First-principles data

We ran N12 on Zr on the Hf site ($\mathrm{Zr_{Hf}}$) in tetragonal HfTaGe (space group I4/mmm) (dopant: Zr, 25%) and found that its DOS near E$_{F}$ (about ±0.4 eV) is 0.492 states/eV per atom.

When the (100) surface plane of monoclinic Al$_{5}$P$_{3}$As$_{2}$ (space group C2) (8.8 Å thick film) is calculated with HSE06, the conduction band minimum below the vacuum level is 4.53 eV.